Calculated properties

- amorphous HfO2 with 6.7 OH per nm², reaction SiPh(OMe)3 → SiPh(OMe)2* + OMe* (SiPh(OMe)3 = trimethoxy(phenyl)silane), 1.19 nm² cell: r2SCAN+rVV10 (remark: one patch of a glass that a learned potential made; other bonds change too) length of the new Si-O bond in the product 1.62 Å, length of the new O-Hf bond in the product 2.02 Å
- amorphous Al2O3 with 7.2 OH per nm², reaction O-H* + SiHCl3 → O-SiCl3* + H2, 1.11 nm² cell: r2SCAN+rVV10 (remark: one patch of a glass that a learned potential made; other bonds change too; the slab has a lower form) length of the new Si-O bond in the product 1.61 Å
- amorphous SiO2 with 4.1 OH per 100 Å² of surface, reaction OH* + PhPO3H2 → C6H6O3P* + H2O (PhPO3H2 = phenylphosphonic acid), supercell area of 1.45 nm²: r2SCAN+rVV10 (remark: one patch of a glass that a learned potential made; the slab has a lower form) length of the new Si-O bond in the product 1.62 Å
- Si(110) with a monolayer of H (one on each outermost Si atom), etch step (*Si)(*SiH)2SiH + H2O(g) + H2O(g) → (*Si)(*SiH)2Si(OH) + H2(g) + H2O(g) (H2O replacing H, with a second H2O as the proton's relay), in-plane cell area of 1.25 nm²: r2SCAN+rVV10 length of the new Si-O bond in the product 1.66 Å
- β-Si3N4(0001) surface with 6.0 NH2 and 6.0 NH groups per nm², etch step (*N)2(*NH)Si(NH2) + H2O(g) → (*N)2Si(NH2)(OH)···*NH2 (H2O adding across the Si-N back bond (to *NH)), cell area 1.50 nm²: r2SCAN+rVV10 length of the new Si-O bond in the product 1.75 Å, length of the new N-H bond in the product 1.03 Å